First-principles data

At the r²SCAN+rVV10 level, a Rh2Pt7(2-1-11) slab (space group P-31m, trigonal) shows a workfunction of 5.6 eV.
According to r2SCAN, a SmPdSb2(001) slab (space group P4/nmm, tetragonal) has a workfunction of 4.7 eV.
At the r2SCAN level, a Ti5GeSi2(211) slab (space group I4/mcm, tetragonal) shows a workfunction of 4.0 eV.
At the r2SCAN level, a Sc6Ir2O(10-4) slab (space group P21/c, monoclinic) shows a workfunction of 3.4 eV.